Calculated properties

1. monoclinic Ba4PbAt4(110) slab [C2/m, #12], 9.6 Å film: HSE06 electron affinity χ 2.32 eV
2. trigonal LaCuS2(11-20) slab [P3m1, #156], 8.1 Å film: PBEsol electron affinity χ 2.46 eV
3. cubic YGaF6(001) slab [Fm-3m, #225], 4.1 Å film: r2SCAN+D3(BJ)-ATM electron affinity χ 3.35 eV
4. monoclinic BeHg5Te6(010) slab [Cm, #8], 20.2 Å film: LDA electron affinity χ 4.76 eV
5. WSSe [Pnnm], sheet, 2 layers: LDA electron affinity χ 4.02 eV
6. rhombohedral MgCd4S3Se2(11-20) slab [R3m, #160], 4.2 Å film: MS0 electron affinity χ 3.49 eV
7. CdZn2Se2Te [P3m1], (11-20) surface, 8.4 Å film: rev-vdW-DF2 electron affinity χ 3.98 eV
8. BeZnS2, (010) surface slab, about 7 Å thick ({110} on the underlying cubic axes), with Te for the outermost S: vdW-DF3-opt2 electron affinity χ 3.34 eV
9. orthorhombic Mo2S3Se [Pmc21, #26], two-dimensional (2D) nanosheet, 2 layers: rVV10 (remark: doubtful) electron affinity χ 4.97 eV
10. Li2UN2 [P-3m1], (11-20) surface, 3.4 Å film: r²SCAN electron affinity χ 2.05 eV
11. MgCdZn2O4 [I-4m2], (100) surface, 11.1 Å film: PBEsol electron affinity χ 4.01 eV
12. H2MnOCl2 [Pnma], (100) surface, 13.3 Å film: HSE12 electron affinity χ 2.03 eV
13. monoclinic InAl4PAs4(010) slab [Cm, #8], 6.1 Å film: HSE06 electron affinity χ 4.77 eV
14. trigonal Li2TiN2(11-20) slab [P-3m1, #164], 4.6 Å film: HSE06 electron affinity χ 2.26 eV
15. monoclinic InTaOBr4 [C2, #5], two-dimensional (2D) nanosheet, 1 layer: HSEsol+SOC electron affinity χ 5.02 eV
16. hexagonal CsRbLa2O4(11-20) slab [P-6m2, #187], 9.3 Å film: HSEsol electron affinity χ 0.64 eV
17. monoclinic InGa2Te3 [C2/m, #12], two-dimensional (2D) nanosheet, 1 layer: r2SCAN+D3(BJ) electron affinity χ 3.61 eV
18. rhombohedral LaTlSSe(11-20) slab [R3m, #160], 8.6 Å film: HSE06 electron affinity χ 2.17 eV
19. tetragonal Cr2TeO6(001) slab [P42/mnm, #136], 13.7 Å film: HSE06 electron affinity χ 5.68 eV
20. Ba4SbTe2Br [I4/mmm], (100) surface, 13.8 Å film: rev-vdW-DF2 electron affinity χ 2.78 eV
21. NaO2Br [P21/c], (010) surface, 17.0 Å film: r2SCAN+SOC electron affinity χ 2.21 eV
22. tetragonal LAH(001) slab [I41/a, #88], 10.4 Å film: HSEsol electron affinity χ 2.03 eV
23. rhombohedral MnC2O6 [R-3, #148], two-dimensional (2D) nanosheet, 1 layer: rVV10 electron affinity χ 6.23 eV
24. α-quartz germanium oxide(10-11) slab [P3121, #152], 3.4 Å film: EV93 electron affinity χ 5.41 eV
25. ScInZnSe3 [Cmcm], (110) surface, 3.7 Å film: HISS electron affinity χ 3.19 eV
26. orthorhombic CdHgSSe(100) slab [Pmn21, #31], 8.5 Å film: HSE06 electron affinity χ 4.27 eV
27. orthorhombic Ag2GeTe3(010) slab [Cmc21, #36], 11.4 Å film: SCAN+rVV10 electron affinity χ 4.59 eV
28. orthorhombic Zn3SSeTe(100) slab [Imm2, #44], 10.1 Å film: HSE06 electron affinity χ 3.42 eV
29. rhombohedral CsCrSe2(11-20) slab [R-3m, #166], 7.7 Å film: r²SCAN electron affinity χ 2.84 eV
30. rhombohedral SrCa8Bi6(10-11) slab [R-3, #148], 14.8 Å film: PBEsol electron affinity χ 2.94 eV
31. silicon ditelluride, Si-site Sn in a sheet, 1 in 8: TM electron affinity χ 3.82 eV
32. InGa2Te2Se [Cm], sheet, 2 layers: optB88-vdW electron affinity χ 3.82 eV